formula; case; functional; result
monoclinic gallium oxide; (Sn_Ga–Zn_Ga) defect complex, charge state +1, total spin 1/2, on two Ga sites coordinated by 4 and 6 O atoms at average distances of 1.84 and 2.00 Å respectively, approximate point group Cs; DD-PBE0 on HSE06 geometries; "net spin on all the Ga atoms -0.02 electrons; net spin on all the O atoms 1.00 electrons; net spin on all the Sn atoms 0.00 electrons; net spin on all the Zn atoms 0.01 electrons"
gallium nitride (GaN); (S_N–V_N) defect complex, defect charge +1, electron spin 1/2, point symmetry ~C1; hybrid DFT (HSE06); "net spin on all the Ga atoms 0.64 electrons; net spin on all the N atoms 0.36 electrons; net spin on all the S atoms 0.00 electrons"